First-principles data

crystal & space group & system & functional & remark & result & observed \\
\hline
Pb2Hg3SeTe4 & Imm2 & - & GGA-PBEsol & - & cell length a 4.585 Å; lattice parameter b 27.37 Å; c 5.560 Å; ρ_calc 7.644 g/cm³; mean nearest-neighbour distance 2.811 Å; distance from tellurium to the closest atom in its first coordination shell 2.785 Å & - \\
ZrNbO4 & P21/m & at p = 6 GPa & r²SCAN & - & cell length a 6.137 Å; lattice parameter b 3.540 Å; c 6.268 Å; ρ_calc 6.451 g/cm³; mean nearest-neighbour distance 2.040 Å; mean bond length between the Nb site and its 8 nearest neighbours 2.169 Å & - \\
Sb2TeSe & P3m1 & - & rVV10 & - & cell length a 4.292 Å; c 23.64 Å; ρ_calc 5.946 g/cm³; mean nearest-neighbour distance 3.003 Å & - \\
Hf2TiSiO8 & I-4m2 & biaxially strained by -1% in the (001) plane & LDA & - & cell length a 6.551 Å; c 6.152 Å; ρ_calc 7.055 g/cm³; mean nearest-neighbour distance 1.765 Å; distance from titanium to the closest atom in its first coordination shell 1.771 Å; first-shell Ti bond distance (max.) 1.771 Å & - \\
MoS2 & - & sheet & GGA-PBE & - & cell length a 3.183 Å; mean nearest-neighbour distance 2.412 Å; thickness d from the bottommost to the topmost atom 3.125 Å; distance from sulfur to the closest atom in its first coordination shell 2.412 Å; first-shell S bond distance (max.) 2.412 Å & - \\
Fe2B (iron hemiboride) & I4/mcm & - & LDA & - & cell length a 4.944 Å; ρ_calc 8.235 g/cm³; mean nearest-neighbour distance 2.081 Å & a = 5.11, c = 4.249 Å (CuAl2 type), density = 7.43 g/cm³ \\
GeAs2S2Te2 & Cm & - & GGA-PBEsol & - & cell length a 13.00 Å; lattice parameter b 5.493 Å; c 11.20 Å; ρ_calc 5.035 g/cm³; mean nearest-neighbour distance 2.439 Å; β angle of the conventional unit cell 116.6 degrees & - \\
PbZnSe2 & P3m1 & at p = 1 GPa & GGA-PBE & - & cell length a 4.103 Å; c 8.220 Å; ρ_calc 5.967 g/cm³; mean nearest-neighbour distance 2.591 Å; distance from zinc to the closest atom in its first coordination shell 2.468 Å; first-shell Zn bond distance (max.) 2.585 Å & - \\
AuAg3In & R3m & - & GGA-PBEsol & - & cell length a 2.970 Å; c 35.12 Å; ρ_calc 11.80 g/cm³; mean nearest-neighbour distance 2.872 Å; distance from indium to the closest atom in its first coordination shell 2.970 Å; first-shell In bond distance (max.) 2.985 Å & - \\
Y2SiGeO7 & Cm & - & r²SCAN & - & cell length a 6.946 Å; lattice parameter b 9.070 Å; c 4.847 Å; ρ_calc 4.341 g/cm³; mean nearest-neighbour distance 1.780 Å; β angle of the conventional unit cell 102.0 degrees & - \\
Li5VNi4O10 & R-3m & - & PBE+U & - & cell length a 2.921 Å; c 72.16 Å & - \\
TiGeO4 & Cmmm & biaxially strained by -1% in the (100) plane & GGA-PBE & - & cell length a 6.503 Å; lattice parameter b 6.440 Å; c 2.891 Å; ρ_calc 5.061 g/cm³; mean nearest-neighbour distance 1.918 Å; distance from titanium to the closest atom in its first coordination shell 1.940 Å & - \\
Ge2BiSb3Te8 & R3m & biaxially strained by +0.5% in the (0001) plane & GGA-PBE & - & cell length a 4.353 Å; c 79.94 Å; ρ_calc 6.609 g/cm³; mean nearest-neighbour distance 3.030 Å; distance from bismuth to the closest atom in its first coordination shell 3.088 Å; first-shell Bi bond distance (max.) 3.362 Å & - \\
Ba2SrTi3O9 & P4mm & biaxially strained by -2.4% in the (001) plane & GGA-PBE & - & cell length a 3.877 Å; c 13.05 Å; ρ_calc 5.499 g/cm³; mean nearest-neighbour distance 2.051 Å; distance from strontium to the closest atom in its first coordination shell 2.629 Å; first-shell Sr bond distance (max.) 3.063 Å & - \\
HfZrSnS6 & P3m1 & - & PBE+D3(BJ) & - & cell length a 3.632 Å; c 17.28 Å; ρ_calc 4.885 g/cm³; mean nearest-neighbour distance 2.557 Å; distance from zirconium to the closest atom in its first coordination shell 2.556 Å; first-shell Zr bond distance (max.) 2.557 Å & - \\
Li2HfMoO6 & R3 & - & GGA-PBEsol & - & cell length a 5.147 Å; c 13.77 Å; ρ_calc 6.062 g/cm³; mean nearest-neighbour distance 1.941 Å; distance from oxygen to the closest atom in its first coordination shell 1.843 Å; first-shell O bond distance (max.) 2.175 Å & - \\
Sn4NF4Cl & Cm & - & rVV10 & - & cell length a 10.04 Å; lattice parameter b 8.196 Å; c 5.347 Å; ρ_calc 4.533 g/cm³; mean nearest-neighbour distance 2.197 Å; β angle of the conventional unit cell 90.77 degrees & - \\
Cu2Fe4V6O17 & Cm & - & PBE+U & - & cell length a 15.63 Å; lattice parameter b 6.332 Å; c 11.53 Å; β angle of the conventional unit cell 132.0 degrees & - \\
CuAu-ordered GaAlN2 & P-4m2 & under uniaxial strain of +3% in the [001] direction & GGA-PBE & - & cell length a 3.137 Å; c 4.596 Å; ρ_calc 4.578 g/cm³; mean nearest-neighbour distance 1.929 Å; distance from gallium to the closest atom in its first coordination shell 1.976 Å; first-shell Ga bond distance (max.) 1.976 Å & - \\
W3ReSe8 & P-6m2 & at p = 1.5 GPa & PBE+D3(BJ) & - & cell length a 3.253 Å; c 25.09 Å; ρ_calc 9.890 g/cm³; mean nearest-neighbour distance 2.526 Å; distance from selenium to the closest atom in its first coordination shell 2.522 Å; first-shell Se bond distance (max.) 2.528 Å & - \\
Cd2HgBr3I3 & I-4m2 & at p = 2 GPa & PBE+D3(BJ) & - & cell length a 4.856 Å; c 23.51 Å; ρ_calc 6.266 g/cm³; mean nearest-neighbour distance 2.880 Å; distance from bromine to the closest atom in its first coordination shell 2.827 Å; first-shell Br bond distance (max.) 3.433 Å & - \\
ZnSiN2 (zinc silicon nitride) & R3m & - & GGA-PBEsol & - & cell length a 3.059 Å; c 15.49 Å; ρ_calc 4.821 g/cm³; mean nearest-neighbour distance 1.779 Å & - \\
MgTi11Si8 & P4/m & biaxially strained by +0.8% in the (001) plane & GGA-PBE & - & cell length a 6.762 Å; c 6.806 Å; ρ_calc 4.137 g/cm³; mean nearest-neighbour distance 2.522 Å; distance from silicon to the closest atom in its first coordination shell 2.386 Å; first-shell Si bond distance (max.) 2.713 Å & - \\
hcp Ir & P63/mmc & +1.5% biaxial strain in the (11-20) plane & GGA-PBE & - & cell length a 2.772 Å; c 4.512 Å; ρ_calc 21.52 g/cm³; mean nearest-neighbour distance 2.721 Å; distance from iridium to the closest atom in its first coordination shell 2.721 Å; first-shell Ir bond distance (max.) 2.772 Å & unstrained Ir (cubic, Fm-3m): density = 22.5 g/cm³ \\
Nb3CN2 & C2/m & biaxially strained by -2.25% in the (001) plane & GGA-PBEsol & - & cell length a 10.10 Å; lattice parameter b 3.042 Å; c 8.864 Å; ρ_calc 8.467 g/cm³; mean nearest-neighbour distance 2.159 Å; distance from carbon to the closest atom in its first coordination shell 2.144 Å & - \\
MnPd & C2/m & at p = 3 GPa & GGA-PBEsol & - & cell length a 4.555 Å; lattice parameter b 2.876 Å; c 4.413 Å; ρ_calc 9.733 g/cm³; mean nearest-neighbour distance 2.634 Å; distance from palladium to the closest atom in its first coordination shell 2.634 Å & - \\
Ge3Ta5C5Sn3 & P3m1 & at 2 GPa & rev-vdW-DF2 & - & cell length a 3.310 Å; c 29.42 Å; ρ_calc 9.154 g/cm³; mean nearest-neighbour distance 2.221 Å; distance from tantalum to the closest atom in its first coordination shell 2.035 Å; first-shell Ta bond distance (max.) 2.747 Å & - \\
PbSi3C2Ge2 & Pm & +2% uniaxial strain along [001] & GGA-PBE & - & cell length a 6.220 Å; lattice parameter b 3.204 Å; c 14.52 Å; ρ_calc 5.396 g/cm³; mean nearest-neighbour distance 2.139 Å; distance from silicon to the closest atom in its first coordination shell 1.847 Å & - \\
Ag3Cu2NiSn2 & Pm & biaxially strained by -2.25% in the (001) plane & GGA-PBE & - & cell length a 4.924 Å; lattice parameter b 4.463 Å; c 6.030 Å; ρ_calc 9.361 g/cm³; mean nearest-neighbour distance 2.743 Å; distance from copper to the closest atom in its first coordination shell 2.689 Å & - \\
Ta2W2MoN5 & P3m1 & biaxially strained by +2.4% in the (0001) plane & GGA-PBEsol & - & cell length a 2.955 Å; c 14.07 Å; ρ_calc 13.98 g/cm³; mean nearest-neighbour distance 2.197 Å; distance from tungsten to the closest atom in its first coordination shell 2.168 Å; first-shell W bond distance (max.) 2.222 Å & - \\
Mo6PbSe4S4 & P-1 & +1% biaxial strain in the (001) plane & GGA-PBE & - & cell length a 6.758 Å; lattice parameter b 6.858 Å; c 6.750 Å; ρ_calc 6.515 g/cm³; mean nearest-neighbour distance 2.491 Å; distance from lead to the closest atom in its first coordination shell 2.906 Å & - \\
InAuO & P-42m & at 6 GPa & GGA-PBEsol & doubtful & cell length a 5.012 Å; c 8.707 Å; mean nearest-neighbour distance 2.056 Å; distance from oxygen to the closest atom in its first coordination shell 1.990 Å & - \\